Calculated properties

compound  space group  case  theory  remark  result
ordered Zr0.25Ti1.75C  Pm  neutral vacant Ti site (site 5 of 5), cell size N_atoms = 36  HSE06  -  density of states within about 0.4 eV of the Fermi level 0.422 states/eV per atom
Sr3ZrFe2O9  P-3m1  neutral Fe vacancy, 45-atom cell  r2SCAN  -  density of states within about 0.4 eV of the Fermi level 0.113 states/eV per atom; spin polarisation near the Fermi level 49.65 %; net spin moment of the cell 16 μB; largest spin moment on one atom 2.747 μB
Pt5Ga3  Pbam  -  LDA  -  density of states within about 0.4 eV of the Fermi level 0.302 states/eV per atom
AuNi5Te8  I-4m2  Zn atom occupying a Ni lattice site (4-fold site), 1 out of 10  r2SCAN+rVV10  -  density of states within about 0.4 eV of the Fermi level 0.593 states/eV per atom
Pt3PdTe8  C2/m  -  optB88-vdW  -  density of states within about 0.4 eV of the Fermi level 0.376 states/eV per atom
Ta5Ga2Si  Fmmm  neutral Si vacancy, 32-atom cell  r2SCAN  -  density of states within about 0.4 eV of the Fermi level 0.498 states/eV per atom
Mg3Pt3Al2  P63/mcm  neutral Mg-on-Pt antisite defect, cell size N_atoms = 32  BEEF-vdW  -  density of states within about 0.4 eV of the Fermi level 0.337 states/eV per atom
SrAuSn  P-6m2  -  HSE06  -  density of states within about 0.4 eV of the Fermi level 0.260 states/eV per atom
Ca2IrInN  P4/mmm  Al atom occupying an In lattice site, 1 out of 6  r2SCAN+SOC  -  density of states within about 0.4 eV of the Fermi level 0.426 states/eV per atom
ScFeAl5  P4/mmm  -  OFR2  -  density of states within about 0.4 eV of the Fermi level 0.435 states/eV per atom
La2Pd4As3Te  P-4m2  Bi atom occupying an As lattice site (4-fold site), x_Bi = 8.33%  mBEEF  -  density of states within about 0.4 eV of the Fermi level 0.440 states/eV per atom
MgZr2In  I4/mmm  -  r2SCAN  -  density of states within about 0.4 eV of the Fermi level 0.846 states/eV per atom
Sc5Pd2As  Fmmm  -  rMS-RPBEl  -  density of states within about 0.4 eV of the Fermi level 0.845 states/eV per atom
Ca5Cu2Cd  I4/mcm  -  HSE06  -  density of states within about 0.4 eV of the Fermi level 0.552 states/eV per atom
MgLa2Pd3As4  C222  Cu substituting for Pd (4-fold site), 1 in 9  PBEsol  -  density of states within about 0.4 eV of the Fermi level 0.311 states/eV per atom
Ca6Mg2O  Fm-3m  P atom occupying an O lattice site, 1 out of 4  HSE06  -  density of states within about 0.4 eV of the Fermi level 0.602 states/eV per atom
Ca2HfPt7P3  I-4m2  neutral Ca-on-Pt antisite defect (site 3 of 4), cell size N_atoms = 26  HSE06  -  density of states within about 0.4 eV of the Fermi level 0.288 states/eV per atom
Cu3Nb2O8  P-1  F atom occupying an O lattice site (site 4 of 4), 1 out of 16  PBEsol  not the ground state  density of states within about 0.4 eV of the Fermi level 0.275 states/eV per atom; spin polarisation near the Fermi level -47.27 %; net spin moment of the cell 4.986 μB; largest spin moment on one atom 0.581 μB
RuPtNi2Al4  P4/mmm  neutral vacant Ni site (site 1 of 2), cell size N_atoms = 32  r2SCAN+rVV10  -  density of states within about 0.4 eV of the Fermi level 0.351 states/eV per atom
Sc4SeS3  Cmmm  Br substituting for S (site 1 of 2), 1 in 12  LDA  -  density of states within about 0.4 eV of the Fermi level 0.562 states/eV per atom
Zr2CuAs4  P-4m2  -  HSE06  -  density of states within about 0.4 eV of the Fermi level 0.192 states/eV per atom
C15 TaCr2  -  -  optB86b-vdW  -  density of states within about 0.4 eV of the Fermi level 1.076 states/eV per atom
CaMgLaAg  P4mm  In substituting for Mg, 1 in 8  r2SCAN  -  density of states within about 0.4 eV of the Fermi level 0.807 states/eV per atom
Nb2MoRu  Fm-3m  neutral N interstitial, 32-atom cell  PBEsol  -  density of states within about 0.4 eV of the Fermi level 0.542 states/eV per atom